Task: estimate the r2SCAN+rVV10 result for the short-circuited W(110)/Pca2_1-Hf0.5Zr0.5O2(001)/W(110) heterostructure (8 cation planes thick, ordered alloy, bcc W strained to fit the film, abrupt single-domain model, polarization counted from cubic fluorite, with Nb in place of all the outermost cations and 1/2 O added for each outermost cation at its top interface, polarized away from the top interface, planes counted from the interface that the polarization points away from) (remark: not checked against measurements).
Answer: layer-resolved density of states at EF for cation layer 7 0.0082 per eV per cation and layer-resolved density of states at EF for cation layer 8 0.21 per eV per cation

Q: What does r2SCAN+rVV10 give for a short-circuited TaC(111)/Al0.75Sc0.25N(0001)/TaC(111) capacitor with a wurtzite film and C-terminated electrodes (8 cation planes thick, ordered alloy with zigzag chains of the rarer cation, rock-salt TaC strained to fit the film, abrupt single-domain model, planes counted from the interface that the polarization points away from) (remark: not checked against measurements)?
A: The layer-resolved density of states at EF for cation layer 7 is 0.00090 per eV per cation and the layer-resolved density of states at EF for cation layer 8 is 0.0055 per eV per cation.

Task: estimate the r2SCAN+rVV10 result for a short-circuited RuO2(101)/GaN(0001)/RuO2(101) capacitor with a wurtzite film and O-terminated electrodes (8 cation planes thick, rutile RuO2 strained to fit the film, single domain, planes counted from the interface that the polarization points away from) (remark: not checked against measurements; the electrode is strained by up to 5.2%; an electrode reconstructed; an interface reacted).
Answer: layer-resolved density of states at EF for cation layer 7 0.011 per eV per cation and layer-resolved density of states at EF for cation layer 8 0.076 per eV per cation

Q: What does r2SCAN+rVV10 give for the short-circuited Mo(110)/Pca2_1-Hf0.5Zr0.5O2(001)/Mo(110) heterostructure (8 cation planes thick, ordered alloy, bcc Mo strained to fit the film, abrupt single-domain model, polarization counted from cubic fluorite, polarized from bottom to top, with one O vacancy between cation planes 3 and 4 from the bottom, on a site that is threefold in the bulk, one per 79 Å², neutral cell, planes counted from the interface that the polarization points away from) (remark: not checked against measurements; the defect is spread over several sites)?
A: The layer-resolved density of states at EF for cation layer 7 is 0.0097 per eV per cation and the layer-resolved density of states at EF for cation layer 8 is 0.17 per eV per cation.

Task: estimate the r2SCAN+rVV10 result for a shorted capacitor of tetragonal (P4mm) BaTiO3 (001) between Ag(001) electrodes (16 cation planes thick, ending in TiO2 below and BaO above, fcc Ag strained to fit the film, abrupt single-domain model, polarized toward the top interface, planes counted from the interface that the polarization points away from) (remark: not checked against measurements).
Answer: layer-resolved density of states at EF for cation layer 7 0.047 per eV per cation, layer-resolved density of states at EF for cation layer 8 0.00062 per eV per cation, layer-resolved density of states at EF for cation layer 9 0.049 per eV per cation, layer-resolved density of states at EF for cation layer 10 0.00069 per eV per cation, layer-resolved density of states at EF for cation layer 11 0.059 per eV per cation and layer-resolved density of states at EF for cation layer 12 0.00081 per eV per cation

Q: What does r2SCAN+rVV10 give for a SrRuO3/t-BaTiO3 (P4mm)/SrRuO3 (001) junction with RuO2-terminated electrodes at zero bias (short circuit) (17 cation planes thick, ending in BaO, at -2% biaxial strain, cubic perovskite SrRuO3 strained to fit the film, abrupt single-domain model, planes counted from the interface that the polarization points away from) (remark: not checked against measurements)?
A: The layer-resolved density of states at EF for cation layer 7 is 4.7e-08 per eV per cation, the layer-resolved density of states at EF for cation layer 8 is 1.1e-07 per eV per cation, the layer-resolved density of states at EF for cation layer 9 is 6.1e-09 per eV per cation, the layer-resolved density of states at EF for cation layer 10 is 1.5e-06 per eV per cation, the layer-resolved density of states at EF for cation layer 11 is 9.3e-08 per eV per cation and the layer-resolved density of states at EF for cation layer 12 is 2.7e-05 per eV per cation.

Task: estimate the r2SCAN+rVV10 result for a shorted capacitor of tetragonal (P4mm) PbZr0.5Ti0.5O3 (001) between MoO2-ended SrMoO3(001) electrodes (17 cation planes thick, ending in PbO, ordered alloy, cubic perovskite SrMoO3 strained to fit the film, abrupt single-domain model, planes counted from the interface that the polarization points away from) (remark: not checked against measurements).
Answer: layer-resolved density of states at EF for cation layer 7 4e-06 per eV per cation, layer-resolved density of states at EF for cation layer 8 1.9e-05 per eV per cation, layer-resolved density of states at EF for cation layer 9 8.2e-05 per eV per cation, layer-resolved density of states at EF for cation layer 10 0.0015 per eV per cation, layer-resolved density of states at EF for cation layer 11 0.0021 per eV per cation and layer-resolved density of states at EF for cation layer 12 0.067 per eV per cation

Q: What does r2SCAN+rVV10 give for a wurtzite AlN(0001) thin-film capacitor with its top and bottom W(111) electrodes shorted together (8 cation planes thick, bcc W strained to fit the film, abrupt single-domain model, planes counted from the interface that the polarization points away from) (remark: not checked against measurements)?
A: The layer-resolved density of states at EF for cation layer 7 is 0.0046 per eV per cation and the layer-resolved density of states at EF for cation layer 8 is 0.027 per eV per cation.

Q: What does r2SCAN+rVV10 give for a shorted capacitor of wurtzite Al0.67Sc0.33N (0001) between Ti-ended TiC(111) electrodes (8 cation planes thick, ordered alloy with zigzag chains of the rarer cation, rock-salt TiC strained to fit the film, abrupt single-domain model, planes counted from the interface that the polarization points away from) (remark: not checked against measurements; the electrode is strained by up to 7.1%)?
A: The layer-resolved density of states at EF for cation layer 7 is 0.027 per eV per cation and the layer-resolved density of states at EF for cation layer 8 is 0.10 per eV per cation.

Q: What does r2SCAN+rVV10 give for a wurtzite-phase Al0.67Sc0.33N (0001) layer between two grounded Ru (0001) contacts (8 cation planes thick, ordered alloy with zigzag chains of the rarer cation, hcp Ru strained to fit the film, abrupt single-domain model, planes counted from the interface that the polarization points away from) (remark: not checked against measurements)?
A: The layer-resolved density of states at EF for cation layer 7 is 0.013 per eV per cation and the layer-resolved density of states at EF for cation layer 8 is 0.050 per eV per cation.

Q: What does r2SCAN+rVV10 give for a shorted capacitor of wurtzite GaN (0001) between C-ended TaC(111) electrodes (8 cation planes thick, rock-salt TaC strained to fit the film, single domain, planes counted from the interface that the polarization points away from) (remark: not checked against measurements; an interface reacted)?
A: The layer-resolved density of states at EF for cation layer 7 is 0.0012 per eV per cation and the layer-resolved density of states at EF for cation layer 8 is 0.0093 per eV per cation.

Task: estimate the r2SCAN+rVV10 result for a short-circuited CoSi2(111)/GaN(0001)/CoSi2(111) capacitor with a wurtzite film and Si-terminated electrodes (8 cation planes thick, fluorite-type CoSi2 strained to fit the film, abrupt single-domain model, planes counted from the interface that the polarization points away from) (remark: not checked against measurements; an electrode reconstructed).
Answer: layer-resolved density of states at EF for cation layer 7 0.0091 per eV per cation and layer-resolved density of states at EF for cation layer 8 0.073 per eV per cation

Task: estimate the r2SCAN+rVV10 result for a wurtzite Al0.67Sc0.33N(0001) thin-film capacitor with its top and bottom Mo(110) electrodes shorted together (8 cation planes thick, ordered alloy with zigzag chains of the rarer cation, bcc Mo strained to fit the film, abrupt single-domain model, with 2/3 N added for each outermost cation at its top interface, polarized toward the top interface, planes counted from the interface that the polarization points away from) (remark: not checked against measurements).
Answer: layer-resolved density of states at EF for cation layer 7 0.0015 per eV per cation and layer-resolved density of states at EF for cation layer 8 0.030 per eV per cation

Q: What does r2SCAN+rVV10 give for a shorted capacitor of polar (Pca21) Hf0.5Zr0.5O2 (001) between Ir(110) electrodes (8 cation planes thick, ordered alloy, fcc Ir strained to fit the film, abrupt single-domain model, polarization counted from cubic fluorite, polarized from bottom to top, with one O moved from the film's outermost layer into the electrode at the bottom interface, one per 79 Å², neutral cell, planes counted from the interface that the polarization points away from) (remark: not checked against measurements)?
A: The layer-resolved density of states at EF for cation layer 7 is 0.0051 per eV per cation and the layer-resolved density of states at EF for cation layer 8 is 0.095 per eV per cation.

Task: estimate the r2SCAN+rVV10 result for a short-circuited CoAl(001)/AlN(0001)/CoAl(001) capacitor with a wurtzite film and Al-terminated electrodes (8 cation planes thick, CsCl-type CoAl strained to fit the film, abrupt single-domain model, planes counted from the interface that the polarization points away from) (remark: not checked against measurements).
Answer: layer-resolved density of states at EF for cation layer 7 0.0019 per eV per cation and layer-resolved density of states at EF for cation layer 8 0.023 per eV per cation

Q: What does r2SCAN+rVV10 give for a tetragonal BaTiO3(001) thin film (space group P4mm) with chromium (001) top and bottom electrodes shorted together (17 cation planes thick, ending in BaO, bcc Cr strained to fit the film, abrupt single-domain model, polarity named as it started, planes counted from the interface that the polarization points away from) (remark: not checked against measurements; the film lost most of its polarization as it relaxed)?
A: The layer-resolved density of states at EF for cation layer 7 is 0.010 per eV per cation, the layer-resolved density of states at EF for cation layer 8 is 0.94 per eV per cation, the layer-resolved density of states at EF for cation layer 9 is 0.014 per eV per cation, the layer-resolved density of states at EF for cation layer 10 is 1.2 per eV per cation, the layer-resolved density of states at EF for cation layer 11 is 0.015 per eV per cation and the layer-resolved density of states at EF for cation layer 12 is 1.0 per eV per cation.